First-principles data

At the r²SCAN+rVV10 level, orthorhombic Ba2GeP2N6 (C2221) shows a modulus of rigidity of 75 GPa and a Young's modulus of 188 GPa.

At the DFT-r2SCAN level, hexagonal YBeB (P-6m2) shows a modulus of rigidity of 81 GPa and a Young's modulus of 195 GPa.

According to r²SCAN+rVV10, Ba2AgP (R-3m) has a modulus of rigidity of 13 GPa and a Young's modulus of 34 GPa.

At the r²SCAN+rVV10 level, rhombohedral La3Ac4Po8 (R-3m) shows a modulus of rigidity of 22 GPa and a Young's modulus of 56 GPa.

According to DFT-r2SCAN, trigonal CaLaSiI3 (P-3m1) has a modulus of rigidity of 7 GPa and a Young's modulus of 17 GPa.

At the r²SCAN+U level, CsCu3O2 (P-3m1) shows a modulus of rigidity of 10 GPa and a Young's modulus of 27 GPa.

At the DFT-r2SCAN level, ZnAlAsSe (R3m) shows a modulus of rigidity of 38 GPa and a Young's modulus of 96 GPa.

According to r²SCAN+U, tetragonal FeAl2O4 (I41/amd) has a modulus of rigidity of 86 GPa and a Young's modulus of 226 GPa. In the lab, FeAl2O4 (hercynite spinel, Fd-3m) shows a shear modulus of 84 GPa.

At the DFT-r2SCAN level, tetragonal AgGaGe2P4 (I-42m) shows a modulus of rigidity of 47 GPa and a Young's modulus of 118 GPa.

At the DFT-r2SCAN level, La4Tl3 (I4/mmm) shows a modulus of rigidity of 16 GPa and a Young's modulus of 44 GPa.

According to r²SCAN+rVV10, monoclinic TlInS2 has a modulus of rigidity of 10 GPa and a Young's modulus of 26 GPa.

According to DFT-r2SCAN, cubic Ta5Ru3 (Im-3m) has a modulus of rigidity of 92 GPa and a Young's modulus of 246 GPa.